Simulation summary

We ran PBEsol on cubic RhRu in Pm-3m, #221 and found that its average DOS within approximately ±0.2 eV of the Fermi level is 2.099 states/eV per atom, its Fermi velocity averaged over the Fermi surface is 3.017 10⁵ m/s, its electron spin polarization in an energy window around E_F is -9.70 % and its largest on-site spin moment is 0.258 μB. We ran HSE06 on cubic W3Te in Pm-3n, #223 and found that its average DOS within approximately ±0.2 eV of the Fermi level is 0.489 states/eV per atom. When trigonal SnPtS2Te2 in P3m1, #156 (+2% (0001) biaxial strain, out-of-plane dimension fixed) is calculated with SCAN, the average DOS within approximately ±0.2 eV of the Fermi level is 0.274 states/eV per atom. We ran HSE06 on hexagonal HfZnIn in P63/mmc, #194 and found that its average DOS within approximately ±0.2 eV of the Fermi level is 0.246 states/eV per atom. We ran r²SCAN on Mg5Y in Cmmm (+2.4% shear strain between [001] and [100]) and found that its average DOS within approximately ±0.2 eV of the Fermi level is 0.547 states/eV per atom, its E_strained − E_unstrained is 1.439 meV per atom and its shear stress is 0.803 GPa. We ran HSE06 on tetragonal HfPd5Zn in P4/mmm, #123 and found that its average DOS within approximately ±0.2 eV of the Fermi level is 0.282 states/eV per atom, its modulus of rigidity (Hill average) is 55.67 GPa, its Young's modulus (Voigt–Reuss–Hill average) is 148.2 GPa, its elastic stiffness coefficient c11 is 219.4 GPa, its elastic stiffness coefficient c12 is 100.9 GPa and its elastic stiffness coefficient c13 is 126.8 GPa. We ran r²SCAN on alpha′-CoFe (biaxial ε_∥ = -1%, (111) plane) and found that its average DOS within approximately ±0.2 eV of the Fermi level is 0.355 states/eV per atom, its Fermi velocity averaged over the Fermi surface is 6.470 10⁵ m/s, its electron spin polarization in an energy window around E_F is -27.71 %, its largest on-site spin moment is 3.079 μB, its E_strained − E_unstrained is 3.290 meV per atom and its direction-averaged in-plane stress σ_ip (positive for tension) is -4.700 GPa. Experimentally, unstrained Fe0.5Co0.5 (B2, Pm-3m) has an ordered moment of 3 μB (for Fe, ordered alloy, approximate value, polarised neutron diffraction). When cubic tantalum trialuminide (TaAl3) in Pm-3m, #221 is calculated with PBEsol, the average DOS within approximately ±0.2 eV of the Fermi level is 0.547 states/eV per atom and the Fermi velocity averaged over the Fermi surface is 5.698 10⁵ m/s. When hexagonal tin arsenide (SnAs) in P63/mmc, #194 (keeping the AlAs lattice) is calculated with AM05, the average DOS within approximately ±0.2 eV of the Fermi level is 0.282 states/eV per atom and the Fermi velocity averaged over the Fermi surface is 9.840 10⁵ m/s. When Rh2PtAl3 in P4/mmm is calculated with r²SCAN, the average DOS within approximately ±0.2 eV of the Fermi level is 0.413 states/eV per atom, the direction-averaged Drude plasma frequency is 5.651 eV, the intraband plasma frequency ω_p (E ∥ ab) is 6.269 eV, the ω_p ∥ c is 4.145 eV, the ⟨ρλ⟩ (orientational average) is 11.14 10⁻¹⁶ Ω m² and the basal-plane resistivity scaling figure of merit (ρ_0λ) is 8.633 10⁻¹⁶ Ω m². We ran BEEF-vdW on cubic ScRu2Ga in Fm-3m, #225 and found that its average DOS within approximately ±0.2 eV of the Fermi level is 1.194 states/eV per atom and its Fermi velocity averaged over the Fermi surface is 3.276 10⁵ m/s. When hexagonal YPd2Al3 in P6/mmm, #191 (biaxial ε_∥ = +3%, (10-10) plane) is calculated with PBEsol, the average DOS within approximately ±0.2 eV of the Fermi level is 0.412 states/eV per atom, the E_strained − E_unstrained is 23.13 meV per atom and the direction-averaged in-plane stress σ_ip (positive for tension) is 6.868 GPa. When hexagonal titanium monosulfide (TiS) in P-6m2, #187 is calculated with LDA, the average DOS within approximately ±0.2 eV of the Fermi level is 0.195 states/eV per atom and the Fermi velocity averaged over the Fermi surface is 2.243 10⁵ m/s. When rhombohedral Ga2N in R-3m, #166 is calculated with r2SCAN-L, the average DOS within approximately ±0.2 eV of the Fermi level is 0.187 states/eV per atom. We ran LDA on monoclinic Sr2Ni2Ru2Si3Ge in C2, #5 and found that its average DOS within approximately ±0.2 eV of the Fermi level is 0.405 states/eV per atom. We ran HISS on trigonal Rh2Ga2Ge in P-3m1, #164 and found that its average DOS within approximately ±0.2 eV of the Fermi level is 0.309 states/eV per atom. We ran OFR2 on Ni2CuIn in P4/mmm and found that its average DOS within approximately ±0.2 eV of the Fermi level is 0.364 states/eV per atom and its Fermi velocity averaged over the Fermi surface is 4.294 10⁵ m/s. We ran HSE06 on tetragonal Ni2CuSi in I4/mmm, #139 and found that its average DOS within approximately ±0.2 eV of the Fermi level is 0.343 states/eV per atom and its Fermi velocity averaged over the Fermi surface is 7.438 10⁵ m/s. We ran r²SCAN on TiCuAl in Imma and found that its average DOS within approximately ±0.2 eV of the Fermi level is 0.480 states/eV per atom, its electron spin polarization in an energy window around E_F is 8.89 % and its largest on-site spin moment is 1.070 μB. We ran HSE06 on Sc2GeSe in P63/mmc and found that its average DOS within approximately ±0.2 eV of the Fermi level is 0.123 states/eV per atom. We ran PBEsol on tetragonal ZrVAu in P4/nmm, #129 (under 2.5 GPa pressure) and found that its average DOS within approximately ±0.2 eV of the Fermi level is 1.032 states/eV per atom. We ran r²SCAN on cubic RhNiCuIn in F-43m, #216 and found that its average DOS within approximately ±0.2 eV of the Fermi level is 0.333 states/eV per atom and its Fermi velocity averaged over the Fermi surface is 5.470 10⁵ m/s. When MgLuScIn in F-43m is calculated with PBEsol, the average DOS within approximately ±0.2 eV of the Fermi level is 0.753 states/eV per atom, the Fermi velocity averaged over the Fermi surface is 2.997 10⁵ m/s, the modulus of rigidity (Hill average) is 31.53 GPa, the Young's modulus (Voigt–Reuss–Hill average) is 81.09 GPa, the elastic stiffness coefficient c11 is 75.77 GPa and the elastic stiffness coefficient c12 is 56.80 GPa. When cubic TaRh2Zn in Fm-3m, #225 is calculated with HSEsol+SOC, the average DOS within approximately ±0.2 eV of the Fermi level is 0.545 states/eV per atom and the Fermi velocity averaged over the Fermi surface is 3.705 10⁵ m/s. We ran r2SCAN-L on TaZrMn4 in F-43m (on the lattice of HfZrMn4) and found that its average DOS within approximately ±0.2 eV of the Fermi level is 0.995 states/eV per atom, its electron spin polarization in an energy window around E_F is 49.42 % and its largest on-site spin moment is 1.609 μB. We ran PBEsol on Mo3Rh2Pt in P-6m2 and found that its average DOS within approximately ±0.2 eV of the Fermi level is 0.849 states/eV per atom, its modulus of rigidity (Hill average) is 115.1 GPa, its Young's modulus (Voigt–Reuss–Hill average) is 305.3 GPa, its elastic stiffness coefficient c11 is 415.2 GPa, its elastic stiffness coefficient c12 is 265.2 GPa and its elastic stiffness coefficient c13 is 182.7 GPa. When trigonal BaSrZn2SiAl in P3m1, #156 is calculated with r2SCAN+SOC (remark: doubtful: the average over energy may be far from the value at the Fermi level itself, and can even change the other way), the average DOS within approximately ±0.2 eV of the Fermi level is 0.517 states/eV per atom. We ran TM on α-titanium (+2.4% (10-10) biaxial strain, out-of-plane dimension fixed) and found that its average DOS within approximately ±0.2 eV of the Fermi level is 1.111 states/eV per atom, its Fermi velocity averaged over the Fermi surface is 2.717 10⁵ m/s, its E_strained − E_unstrained is 13.30 meV per atom and its direction-averaged in-plane stress σ_ip (positive for tension) is 6.008 GPa. When cubic Lu4O in Pm-3m, #221 is calculated with HSE06, the average DOS within approximately ±0.2 eV of the Fermi level is 1.020 states/eV per atom. When cubic nickel disilicide (NiSi2) in Fm-3m, #225 is calculated with LDA, the average DOS within approximately ±0.2 eV of the Fermi level is 0.295 states/eV per atom and the Fermi velocity averaged over the Fermi surface is 6.786 10⁵ m/s. We ran LDA+SOC on LaLi4Ag2 in I4/mmm and found that its average DOS within approximately ±0.2 eV of the Fermi level is 0.645 states/eV per atom. When L12 PtCo3 is calculated with HSE06, the average DOS within approximately ±0.2 eV of the Fermi level is 0.386 states/eV per atom, the electron spin polarization in an energy window around E_F is -64.31 % and the largest on-site spin moment is 2.195 μB.